bare InP(110) facet, reaction NH3 → NH2* + H* (dissociative adsorption), lateral cell area of 1.47 nm² by HSE06-D3(BJ)//r2SCAN+rVV10 (remark: r2SCAN+rVV10 missed its lab check on barriers) -> activation barrier (from the adsorbed state) 2.16 eV, transition-state energy (relative to the separated reactants) 0.89 eV, reverse barrier 0.20 eV
amorphous Ta2O5 with 4.7 OH per nm², reaction O-TiCl3* + H2O → O-TiCl2(OH)* + HCl (co-reactant's ligand exchange; following O-H* + TiCl4 → O-TiCl3* + HCl; the grafted Ti is bonded to two O and one OH of the surface), 1.27 nm² cell by r2SCAN+rVV10 (remark: this method missed its lab check on barriers; a higher saddle may lie on the way; one patch of a glass that a learned potential made; the barrier may be largely the molecule's release from another site) -> activation barrier (from the adsorbed state) 1.02 eV, transition-state energy (relative to the separated reactants) 0.06 eV, reverse barrier (from an intermediate) 0.56 eV, overall barrier (largest rise from any state to a later one, desorption included) 1.19 eV
slab of Si(100)-(2×1) with one NH<sub>2</sub> and one H bonded to every dimer, NH<sub>2</sub> lining one side of the row and H the other, etch step (*Si)2(*SiH)Si(NH2) + HBr(g) → (*Si)2(*SiH)SiBr + NH3(g) (HBr replacing NH2), 1.18 nm² slab model by HSE06-D3(BJ)//r2SCAN+rVV10 with a CCSD(T) cluster correction (remark: r2SCAN+rVV10 missed its lab check on barriers; a higher saddle may lie on the way; a lower path may exist; the saddle covers only a later part of the step) -> activation barrier (from the adsorbed state) 0.45 eV, transition-state energy (relative to the separated reactants) -0.50 eV
bare anatase TiO<sub>2</sub>(101), reaction NH3 → NH2* + H* (dissociative adsorption), lateral cell size 1.16 nm² by r2SCAN+rVV10 (remark: this method missed its lab check on barriers) -> activation barrier (from the adsorbed state) 1.27 eV, transition-state energy (relative to the separated reactants) -0.02 eV, reverse barrier 0.03 eV
β-Si<sub>3</sub>N<sub>4</sub>(0001) slab capped with 6.0 OH/nm² and 6.0 NH/nm², etch step (*N)2(*NH)Si(OH) + H2O(g) → (*N)(*NH)Si(OH)2 + *NH (H2O breaking the Si-N back bond (to *N), with a neighbouring group of the surface as the proton's relay), 1.50 nm² slab model by r2SCAN+rVV10 (remark: this method missed its lab check on barriers; the saddle may be that of another motion; the surface is metastable, as it has a lower form) -> activation barrier (from the adsorbed state) 1.98 eV, transition-state energy (relative to the separated reactants) 1.35 eV, reverse barrier 0.69 eV
OCH<sub>3</sub>-terminated α-cristobalite SiO<sub>2</sub>(101) at 4.9 OCH<sub>3</sub> nm⁻², etch step (*O)3Si(OCH3) + HF(g) + NH3(g) → (*O)3SiF + CH3OH(g) + NH3(g) (HF replacing OCH3, with NH3 as the proton's relay), 1.63 nm² slab model by r2SCAN+rVV10 (remark: this method missed its lab check on barriers; the saddle covers only part of the step) -> activation barrier (from the adsorbed state) 0.41 eV, transition-state energy (relative to the separated reactants) -0.73 eV, reverse barrier (from the adsorbed products) 0.37 eV, overall barrier (largest rise from any state to a later one, desorption included) 0.87 eV
InAs (110) surface, no adsorbates, etch step (*As)(*AsCl)(*Cl)2InCl → the surface without it + InCl3(g) (InCl3 leaving; once the site has reacted with 3 Cl2), A = 1.57 nm² per surface cell by rev-vdW-DF2//r2SCAN+rVV10 (remark: not checked against measurements; the products lie above the transition state; the saddle covers only part of the step) -> activation barrier 0.38 eV, overall barrier (largest rise from any state to a later one, desorption included) 1.38 eV
(01-12) surface of α-AlF<sub>3</sub> at its pentacoordinate site, ligand transfer F* + SiHCl(CH3)2 → H* + SiFCl(CH3)2, which hands H to a top Al atom (originally bonded to 5 F), A = 1.92 nm² per surface cell by r2SCAN+rVV10 (remark: this method missed its lab check on barriers; a lower path may exist) -> activation barrier (from the adsorbed state) 2.09 eV, transition-state energy (relative to the separated reactants) 1.00 eV, reverse barrier (from the adsorbed products) 0.09 eV